DFT results

1. ordered Ga₀.₅In₀.₅Sb (C2/m, monoclinic): PET-OMAD-S (machine-learned potential) E_f 0.01 eV/atom
2. Zn2As2O7 (C2/m): PBEsol ⟨d⟩ from the Zn site to its 6 NNs 2.114 Å
3. K₂BaGeO₄ (I-4, tetragonal), under 6 GPa pressure: WC volume 16.8 Å3/atom
4. TiTa₂Nb₃N₆ (P3m1, trigonal), +0.8% (0001) biaxial strain: PBEsol density of states within about 0.4 eV of the Fermi energy 0.308 states/eV per atom, E_strained − E_unstrained 3.028 meV/atom, direction-averaged in-plane stress σ_ip (positive for tension) 5.949 GPa